We ran BEEF-vdW on rescaled rev-vdW-DF2 geometries on atomic O adsorbed as a layer on the Si-terminated (101̄2) face of TaSi₂ (θ_O = 9.8 atoms/nm²) (remark: the same calculation in rev-vdW-DF2 missed its lab check on pure metals; metastable, as a structure with one of the layer's atoms under the surface lies lower) and found that its reaction energy per O atom for H₂O(g) → O* + H₂(g), negative if exothermic is -1.35 eV.
When atomic O adsorbed as a layer on the Al-terminated (100) face of RuAl (θ_O = 9.8 atoms/nm²) is calculated with BEEF-vdW on rescaled rev-vdW-DF2 geometries (remark: the same calculation in rev-vdW-DF2 missed its lab check on pure metals; the layer reconstructs the surface, and other reconstructions may be lower), the reaction energy per O atom for H₂O(g) → O* + H₂(g), negative if exothermic is -1.06 eV.
When the O-covered Ru(101̄1) surface (θ_O = 15.1 atoms/nm²) is calculated with RPBE on rescaled rev-vdW-DF2 geometries (remark: the same calculation in rev-vdW-DF2 missed its lab check on pure metals), the reaction energy per O atom for H₂O(g) → O* + H₂(g), negative if exothermic is 0.70 eV.
When the O-covered W(110) surface (θ_O = 10.5 atoms/nm²) is calculated with r2SCAN+rVV10 on rescaled rev-vdW-DF2 geometries (remark: the same calculation in rev-vdW-DF2 missed its lab check on pure metals), the reaction energy per O atom for H₂O(g) → O* + H₂(g), negative if exothermic is -1.83 eV.